When the (100) face of ScRbF4 [Cmcm, No. 63] is calculated with r²SCAN+rVV10, the surface energy per unit area is 0.48 J m-2.